Within PBEsol ΔSCF on r2SCAN+rVV10 geometries, an F atom (in F5W; bonded to W, and to Ga of the surface) of the adsorbed product of the step WF6 → WF5* + F* on clean GaN(10-10) slab (surface coverage 1.01 nm⁻²) (remark: its lab check passed, but had no case like this; the product may have lower forms) is found to have a F 1s core-level binding energy (CLBE, from the surface's pre-adsorption vacuum level, aligned to one measured peak) of 690.80 eV.
Within HSE, a nitrogen interstitial (Nᵢ) in rhombohedral TiBaO₃ (Δμi = 0 for all elements, relative to the elemental phases) (remark: a lower state may be missing; not checked against measurements) is found to have a formation energy ΔEf with the Fermi level at the center of the bandgap of 4.67 eV, an equilibrium charge state for a mid-gap Fermi level of 0.00 e, a defect formation energy ΔHD,q (q = +3, EF = EV) of -1.02 eV, a defect formation energy ΔHD,q (q = +2, EF = EV) of 0.55 eV, a defect formation energy ΔHD,q (q = 0, EF = EV) of 4.67 eV and a defect formation energy ΔHD,q (q = -1, EF = EV) of 7.44 eV.
SiH3Cl adsorbed on Si-terminated PtSi(011) (axes b < a < c) precovered with 4.4 PF3 per nm² (1.58 nm² cell) was studied in rev-vdW-DF2 (remark: the layer rearranges into a lower form than its reference; the search may have missed a lower arrangement of the layer), where its length of the longest Si-H bond within the adsorbed species equals 1.50 Å and its silicon–chlorine bond length in the adsorbate equals 2.06 Å.
The carbon–silicon complex (CO–SiGa) in beta-Ga₂O₃ (charge 0, spin 1/2, on the Ga site with 4 O at a mean 1.84 Å and the O site with 3 Ga at a mean 1.87 Å, about C1 symmetry, nucleus: Ga with 1 C at 1.94 Å and 5 O at 1.98 to 2.20 Å, 1.94 Å from the atom with the most spin) was studied in r2SCAN on HSE06 geometries (remark: the isotropic part lacks core polarization; in a test radical the isotropic part was over 25% off the all-electron value), where its ⁶⁹Ga isotropic hyperfine coupling equals -213 MHz and its ⁶⁹Ga anisotropic hyperfine parameter b (A∥ = a + 2b) equals 5.01 MHz.
interstitial S at a high-Σ asymmetric grain boundary in bcc Mo (Σ75, (3 -4 0)/(2 -11 10), 52.2°) (site at rank 67 of 93 in descending stability according to a machine-learned interatomic potential, solute atoms per area 0.67 nm⁻²) was studied in LAK + Landauer transport (remark: the same calculation in r2SCAN missed its lab check on pure metals' clean boundaries), where its impurity-induced excess boundary resistance (resistance × area) equals 0.046 fΩ m², its RA product equals 1.04 fΩ m², its average electron reflection coefficient, incident from the (3 -4 0) grain equals 54.6 %, its average electron reflection coefficient, incident from the (2 -11 10) grain equals 53.9 % and its Landauer conductance per unit cross-sectional area equals 0.5195 ×10¹⁵ S/m².
An O atom (bonded to 2 In and 2 Zn; 2.13 Å from the defect) at interstitial H (charge +1; as a hydroxyl; nearest metals Zn at 2.4 Å, In at 2.6 Å, Zn at 2.8 Å, In at 2.9 Å and In at 2.9 Å) in amorphous In-Zn-O with In:Zn = 2:1 was studied in r²SCAN (remark: not checked against measurements; a learned potential made the glass; without the cell's charged background, about 0.2 eV higher per unit of positive charge; with the core hole its sign may differ), where its initial-state O 1s binding energy relative to the average for oxygen in the defect-free film equals 0.28 eV and its O 1s binding energy shift in the initial-state approximation, relative to the same atom without the defect equals 0.17 eV.
an added Sn atom in a-Ni₅₀Ta₅₀ (relaxed from the largest voids, site-averaged) was studied in r²SCAN (remark: not checked against measurements; a learned potential made the glass), where its heat of solution relative to bulk Sn equals 0.76 eV.
Within PBEsol ΔSCF on r2SCAN+rVV10 geometries, a C atom (in C5H7O2; bonded to O and 2 C; one of 2 alike) of reacted acetylacetone (enol) (split into C5H7O2 (on La) and H (on O)) on unfunctionalized (0001) face of hexagonal La₂O₃ (surface coverage 0.83 nm⁻²) (remark: not checked against measurements; other products may be lower; a little less sure, as it converged slowly) is found to have a C 1s core-level shift (CLS) vs. C bonded to O and 2 C in gas-phase Hacac (C–O 1.25 Å, C–C 1.43–1.50 Å) of -1.20 eV.
Al on C's site next to B on C's site in C (Fd-3m) (charge +1, spin 1/2, about Cs symmetry, nucleus: C with 3 C at 1.50 Å and 1 Al at 1.84 Å, with the most spin) was studied in r2SCAN on HSE06 geometries (remark: probably depends on the cell's size), where its local spin population from Voronoi analysis equals 0.174 electrons.
Within GGA-PBEsol, antipolar orthorhombic (Pbca) ZrO2 with Si on 6.25% of the cation sites and Ce on 6.25% of the cation sites (stress-free, one quasi-random Zr28Si2Ce2O64 cell) (remark: not checked against measurements) is found to have a shortest pseudocubic lattice parameter of 5.040 Å, an intermediate pseudocubic lattice parameter of 5.097 Å and a max(apc, bpc, cpc) of 5.246 Å.
An O atom (of a hydroxyl; neighbours Ga at 1.90 Å (which has 4 O), Zn at 2.20 Å (4 O), In at 2.34 Å (6 O); H at 0.979 Å; 0.98 Å from the defect) at two interstitial H from a split H2 (charge 0; as one H on metal and a hydroxyl; the metals nearest to either H are Zn at 1.6 Å, Zn at 1.9 Å, Ga at 2.3 Å, Zn at 2.5 Å and In at 2.7 Å) in amorphous In-Ga-Zn-O (In:Ga:Zn = 3:1:2) was studied in r²SCAN (remark: not checked against measurements; a learned potential made the glass; includes a lasting rearrangement of the glass; with the core hole its sign may differ), where its initial-state O 1s binding energy relative to the average for oxygen in the defect-free film equals 1.61 eV and its O 1s binding energy shift in the initial-state approximation, relative to the same atom without the defect equals 2.10 eV.
B on C's site next to Ga on Si's site in 4H-SiC (P63mc) (4H polytype, charge 0, on the C site with 4 Si at 1.89 Å and the Si site with 4 C at 1.89 to 1.90 Å) was studied in r²SCAN, where its Bader effective charge of an individual C atom at a distance of 5.5 Å from the defect center equals -2.74 e.
A Cl atom (in Cl3Si; bonded to Si, and to Ru of the surface; one of 2 alike) of the adsorbed product of the step SiCl4 → SiCl3* + Cl* on bare Ru(0001) slab (surface coverage 0.99 nm⁻²) was studied in r2SCAN on r2SCAN+rVV10 geometries (remark: the product may have lower forms), where its Q_Bader of Cl (ground state) equals -0.67 e, its net Bader charge of the core-ionized chlorine atom, core-hole charge included equals -0.09 e and its increase in the adsorbate's Bader electron population with the core hole (an overestimate of the charge transfer) equals 0.66.
Within transition-state theory on HSE06//r2SCAN+rVV10 with r2SCAN+rVV10's prefactor, Pt adatom on monolayer MoS₂, biaxial tensile strain ε = 1.5%, single-adatom limit (remark: the same calculation in r2SCAN+rVV10 missed its lab check on barriers) is found to have a k_hop per path along the easiest direction (T = 25 °C) of 15 s⁻¹, a k_hop per path along the easiest direction (T = 100 °C) of 2700 s⁻¹, a k_hop per path along the easiest direction (T = 250 °C) of 1.1e+06 s⁻¹ and a k_hop per path along the easiest direction (T = 400 °C) of 2.9e+07 s⁻¹.
Within rev-vdW-DF2, chemisorbed P on stepped Ir(211) (P areal density 1.4 nm⁻², minimum-energy site) is found to have a height h of P above the top atoms of the bare surface of 0.57 Å, a r(P–nearest Ir) of 2.42 Å and an atoms-in-molecules (AIM) charge of phosphorus of 0.12 e.
Within r2SCAN molecular dynamics, one impact of a neutral 25 eV Ar atom on initially bare TiN(100), after 11.2 exchanges per nm² of N for 2 O (incident along the normal, aimed at a point 0.1 Å from the highest Ti atom, on a line that passes 0.10 Å from Ti at the top and 1.69 Å from O 0.4 Å above the top, slab at 0 K) (remark: one trajectory, not a mean) is found to have a total kinetic energy of the atoms remaining at the end of the 540 fs trajectory of 3.71 eV, a ΔE_pot at end of run (540 fs) of 4.33 eV and a dissipated energy E_diss from damping that mimics the surrounding solid (end of run, 540 fs) of 13.92 eV.